- Cs2NaTiF6 [Fm-3m], neutral Cs vacancy, 30-atom cell, from the pure elements: PBEsol energy of formation 1.23 eV
- ordered Sn0.75Ge0.25O2 [Immm]: HSE06 cell volume per atom 11.3 Å3/atom
- Ac2MgO4(100) surface [I4/mmm], 7.9 Å thick layer: HSE06 average nearest-neighbor distance ⟨dNN⟩ 2.209 angstrom, geometric slab thickness excluding atomic radii 6.488 angstrom, smallest interatomic separation 1.968 angstrom
- monazite-type calcium selenate, F_O defect (site 4 of 4), 1 out of 16: r2SCAN net spin magnetic moment per cell 1 μB, largest on-site spin moment 0.257 μB
- LuH2Br [R-3m], 2D sheet, 2L: r2SCAN+D3(BJ) VBM depth below vacuum 4.91 eV
- In2IrO6 [Pnnm], V_In (q = 0) defect, 36-atom supercell, elemental reference states: HSE06 (remark: doubtful: it includes the strain energy of another functional's geometry) energy of formation 6.47 eV
- Al3IrTi2 [P6_3/mmc], Co_Ir defect, 1 out of 6: PBEsol DOS within ~0.4 eV of EF 0.931 states/eV per atom, spin polarization P close to the Fermi level 0.03 %, net spin magnetic moment per cell 7.083 μB, largest on-site spin moment 0.453 μB
- La2Zn2In [P4/mbm], neutral La-on-In antisite, 30-atom cell, from the pure elements: PET-OMat-S (machine-learned potential) energy of formation 1.15 eV
- AlPd2Sr [R-3m], La_Sr defect, 1 out of 8: r2SCAN cell length a 4.348 angstrom, lattice parameter c 16.05 angstrom, doped-site bond distance d_avg, averaged over the 14 nearest neighbours 3.412 angstrom, ΔV/V (per-atom volumes) -0.989 %
- Ta2Hf2C3 [R3m], V_Ta (q = 0) defect (3-fold site), 28-site supercell: PBEsol (remark: doubtful: the average over energy may be far from the value at the Fermi level itself, and can even change the other way) DOS within ~0.4 eV of EF 0.376 states/eV per atom
- AlW2, (11-20)-oriented slab, thickness ≈ 13 Å, indexed as {110} in the underlying cubic cell, Cu substituted for the outermost Al: SG4 DOS within ~0.2 eV of EF 0.718 states/eV per atom
- NbTi3O8 [Cm], P substituting for O (site 3 of 8), 1 in 24: WC (remark: doubtful: it includes the strain energy of another functional's geometry) substitutional energy 6.44 eV